Calculated properties

r2SCAN+rVV10 predicts that K3NaTl4Br8 (R-3m) has an occupation n_3p per K atom of 6.0, an occupied K 3p band centre relative to the VBM of -12.25 eV, an occupation n_6s per Tl atom of 1.9, an occupied Tl 6s band centre relative to the VBM of -3.46 eV, an occupation n_6p per Tl atom of 0.8 and an occupation n_4p per Br atom of 5.6. DFT-r2SCAN gives Yb₅Ag₃ (No. 140) an occupation n_5d per Yb atom of 1.6, a barycentre of the filled part of the Yb 5d band referenced to the Fermi energy of -1.97 eV, an occupation n_4f per Yb atom of 13.8, a barycentre of the filled part of the Yb 4f band referenced to the Fermi energy of -0.32 eV, an occupation n_4d per Ag atom of 9.7 and a barycentre of the filled part of the Ag 4d band referenced to the Fermi energy of -5.28 eV. DFT-r2SCAN gives GaTaF₆ (No. 225) an occupation n_4s per Ga atom of 1.9, an occupied Ga 4s band centre relative to the VBM of -0.83 eV, an occupation n_4p per Ga atom of 0.3, an occupied Ga 4p band centre relative to the VBM of -4.44 eV, an occupation n_5d per Ta atom of 2.0 and an occupied Ta 5d band centre relative to the VBM of -5.13 eV. r2SCAN+rVV10 gives Tl₄SnSe₃ (No. 140) an occupation n_4p per Se atom of 4.5 and a barycentre of the filled part of the Se 4p band referenced to the Fermi energy of -2.48 eV. r2SCAN+rVV10 predicts that C8H20I4N2Pb (P21/c) has an occupation n_6p per Pb atom of 1.5, an occupied Pb 6p band centre relative to the VBM of -2.96 eV, an occupation n_2p per C atom of 3.0, an occupied C 2p band centre relative to the VBM of -5.11 eV, an occupation n_5p per I atom of 5.5 and an occupied I 5p band centre relative to the VBM of -1.34 eV. r2SCAN+rVV10 gives C₁₁H₁₂ClFN₂O₂ (No. 2) an occupation n_2p per N atom of 3.9, an occupied N 2p band centre relative to the VBM of -6.39 eV, an occupation n_3p per Cl atom of 5.1, an occupied Cl 3p band centre relative to the VBM of -4.00 eV, an occupation n_2p per F atom of 5.2 and an occupied F 2p band centre relative to the VBM of -6.90 eV. DFT-r2SCAN gives Ba₂PdRuO₆ (No. 87) an occupation n_2p per O atom of 5.0 and a barycentre of the filled part of the O 2p band referenced to the Fermi energy of -3.08 eV. DFT-r2SCAN gives Pt₂CuGe₄ (No. 166) an occupation n_5d per Pt atom of 8.9, a barycentre of the filled part of the Pt 5d band referenced to the Fermi energy of -4.35 eV, an occupation n_3d per Cu atom of 9.7, a barycentre of the filled part of the Cu 3d band referenced to the Fermi energy of -3.37 eV, an occupation n_4s per Ge atom of 1.6 and a barycentre of the filled part of the Ge 4s band referenced to the Fermi energy of -8.64 eV. DFT-r2SCAN gives NbNi₉As₂ (No. 123) an occupation n_4d per Nb atom of 4.3, a barycentre of the filled part of the Nb 4d band referenced to the Fermi energy of -3.84 eV, an occupation n_3d per Ni atom of 8.8, a barycentre of the filled part of the Ni 3d band referenced to the Fermi energy of -2.29 eV, an occupation n_4s per As atom of 1.7 and a barycentre of the filled part of the As 4s band referenced to the Fermi energy of -12.72 eV. DFT-r2SCAN predicts that Ca₂BiIrO₆ (No. 14) has an occupation n_2p per O atom of 5.1 and a barycentre of the filled part of the O 2p band referenced to the Fermi energy of -3.83 eV. DFT-r2SCAN predicts that La₂ThTaO₆Cl₃ (No. 6) has an occupation n_5d per La atom of 1.1, an occupied La 5d band centre relative to the VBM of -2.48 eV, an occupation n_4f per La atom of 0.2, an occupied La 4f band centre relative to the VBM of -1.44 eV, an occupation n_6d per Th atom of 1.4 and an occupied Th 6d band centre relative to the VBM of -2.93 eV. DFT-r2SCAN predicts that Pd₃BiSb₂ (No. 63) has an occupation n_4d per Pd atom of 9.3, a barycentre of the filled part of the Pd 4d band referenced to the Fermi energy of -3.43 eV, an occupation n_6s per Bi atom of 1.8, a barycentre of the filled part of the Bi 6s band referenced to the Fermi energy of -11.06 eV, an occupation n_6p per Bi atom of 3.1 and a barycentre of the filled part of the Bi 6p band referenced to the Fermi energy of -3.32 eV. DFT-r2SCAN gives La₃Ni₃Ge (No. 12) an occupation n_5d per La atom of 2.3, a barycentre of the filled part of the La 5d band referenced to the Fermi energy of -1.98 eV, an occupation n_4f per La atom of 0.2, a barycentre of the filled part of the La 4f band referenced to the Fermi energy of -1.53 eV, an occupation n_3d per Ni atom of 8.9 and a barycentre of the filled part of the Ni 3d band referenced to the Fermi energy of -1.80 eV. DFT-r2SCAN gives CmCoH₄ (No. 63) a number of electrons in occupied 6d states per curium atom of 2.1, an occupied Cm 6d band center relative to the VBM of -4.84 eV, a number of electrons in occupied 5f states per curium atom of 7.2, an occupied Cm 5f band center relative to the VBM of -3.76 eV, an occupation n_3d per Co atom of 7.9 and an occupied Co 3d band centre relative to the VBM of -2.33 eV. r2SCAN+rVV10 gives C16H12N8S2 (P-1) an occupation n_3p per S atom of 3.8 and an occupied S 3p band centre relative to the VBM of -4.05 eV. DFT-r2SCAN predicts that LaAu₂Ga₃ (No. 191) has an occupation n_4s per Ga atom of 1.1, a barycentre of the filled part of the Ga 4s band referenced to the Fermi energy of -6.86 eV, an occupation n_4p per Ga atom of 2.3 and a barycentre of the filled part of the Ga 4p band referenced to the Fermi energy of -3.87 eV. DFT-r2SCAN predicts that Y₂RuAlC (No. 123) has an occupation n_4d per Y atom of 2.1, a barycentre of the filled part of the Y 4d band referenced to the Fermi energy of -2.56 eV, an occupation n_4d per Ru atom of 7.0, a barycentre of the filled part of the Ru 4d band referenced to the Fermi energy of -2.66 eV, an occupation n_3p per Al atom of 2.2 and a barycentre of the filled part of the Al 3p band referenced to the Fermi energy of -2.10 eV. DFT-r2SCAN gives Ni5Zn3 (Cmmm) an occupation n_3d per Ni atom of 9.0, a barycentre of the filled part of the Ni 3d band referenced to the Fermi energy of -1.69 eV, an occupation n_3d per Zn atom of 10 and a barycentre of the filled part of the Zn 3d band referenced to the Fermi energy of -7.29 eV. r2SCAN+rVV10 predicts that C₁₂H₁₇N₃O₂ (No. 2) has an occupation n_2p per N atom of 3.9 and an occupied N 2p band centre relative to the VBM of -4.31 eV. DFT-r2SCAN predicts that Mn₆Co₅Ga (No. 65) has an occupation n_4p per Ga atom of 2.9 and a barycentre of the filled part of the Ga 4p band referenced to the Fermi energy of -3.40 eV. r2SCAN+rVV10 gives TlInGaBr3 (P21/m) an occupation n_6s per Tl atom of 1.9, an occupied Tl 6s band centre relative to the VBM of -5.19 eV, an occupation n_6p per Tl atom of 0.8, an occupation n_5s per In atom of 1.8, an occupied In 5s band centre relative to the VBM of -3.48 eV and an occupation n_5p per In atom of 1.0. DFT-r2SCAN gives Ac₂PaPuN₆ (No. 14) an occupation n_5f per Pa atom of 1.7, an occupied Pa 5f band centre relative to the VBM of -1.74 eV, an occupation n_6d per Pu atom of 1.8, an occupied Pu 6d band centre relative to the VBM of -3.28 eV, an occupation n_5f per Pu atom of 5.0 and an occupied Pu 5f band centre relative to the VBM of -1.78 eV. DFT-r2SCAN gives Ca₇Ge₃N₂ (No. 65) an occupation n_4s per Ge atom of 1.7, a barycentre of the filled part of the Ge 4s band referenced to the Fermi energy of -7.71 eV, an occupation n_4p per Ge atom of 3.8, a barycentre of the filled part of the Ge 4p band referenced to the Fermi energy of -1.55 eV, an occupation n_2p per N atom of 4.9 and a barycentre of the filled part of the N 2p band referenced to the Fermi energy of -2.01 eV. DFT-r2SCAN predicts that SrVTeO6 (P-31c) has an occupation n_3d per V atom of 2.9, an occupied V 3d band centre relative to the VBM of -3.71 eV, an occupation n_5s per Te atom of 0.7, an occupied Te 5s band centre relative to the VBM of -10.68 eV, an occupation n_5p per Te atom of 1.2 and an occupied Te 5p band centre relative to the VBM of -6.92 eV. DFT-r2SCAN gives Sc₃Ga₂ (No. 140) an occupation n_3d per Sc atom of 1.8, a barycentre of the filled part of the Sc 3d band referenced to the Fermi energy of -1.37 eV, an occupation n_4s per Ga atom of 1.2, a barycentre of the filled part of the Ga 4s band referenced to the Fermi energy of -6.33 eV, an occupation n_4p per Ga atom of 2.8 and a barycentre of the filled part of the Ga 4p band referenced to the Fermi energy of -1.79 eV. DFT-r2SCAN gives Ti2MoGa3 (Cmmm) an occupation n_3d per Ti atom of 2.9, a barycentre of the filled part of the Ti 3d band referenced to the Fermi energy of -1.79 eV, an occupation n_4d per Mo atom of 5.4, a barycentre of the filled part of the Mo 4d band referenced to the Fermi energy of -2.25 eV, an occupation n_4s per Ga atom of 1.1 and a barycentre of the filled part of the Ga 4s band referenced to the Fermi energy of -6.97 eV. DFT-r2SCAN predicts that Na₂RhTeO₆ (No. 146) has an occupation n_2p per O atom of 5.0 and an occupied O 2p band centre relative to the VBM of -3.32 eV. r2SCAN+U gives BiNiTaO6 (P42nm) an occupation n_6s per Bi atom of 1.0, an occupied Bi 6s band centre relative to the VBM of -9.15 eV, an occupation n_6p per Bi atom of 1.0, an occupied Bi 6p band centre relative to the VBM of -4.54 eV, an occupation n_3d per Ni atom of 8.2 and an occupied Ni 3d band centre relative to the VBM of -2.20 eV. r2SCAN+U gives YFe₂O₄ (No. 12) an occupation n_4d per Y atom of 1.2, a barycentre of the filled part of the Y 4d band referenced to the Fermi energy of -4.98 eV, an occupation n_3d per Fe atom of 5.9, a barycentre of the filled part of the Fe 3d band referenced to the Fermi energy of -5.96 eV, an occupation n_2p per O atom of 5.1 and a barycentre of the filled part of the O 2p band referenced to the Fermi energy of -4.65 eV. r2SCAN+rVV10 predicts that C₁₆H₁₃BrFN₃O₂S (No. 2) has an occupation n_2p per C atom of 2.8, an occupied C 2p band centre relative to the VBM of -5.36 eV, an occupation n_1s per H atom of 0.7, an occupied H 1s band centre relative to the VBM of -6.07 eV, an occupation n_2p per O atom of 4.8 and an occupied O 2p band centre relative to the VBM of -4.11 eV. DFT-r2SCAN gives SrPt₂ZnGa (No. 119) an occupation n_5d per Pt atom of 9.2, a barycentre of the filled part of the Pt 5d band referenced to the Fermi energy of -3.32 eV, an occupation n_3d per Zn atom of 10, a barycentre of the filled part of the Zn 3d band referenced to the Fermi energy of -7.36 eV, an occupation n_4s per Ga atom of 1.4 and a barycentre of the filled part of the Ga 4s band referenced to the Fermi energy of -6.63 eV. DFT-r2SCAN gives Sr₅SnGe₂ (No. 140) an occupation n_4p per Ge atom of 4.1 and a barycentre of the filled part of the Ge 4p band referenced to the Fermi energy of -1.27 eV.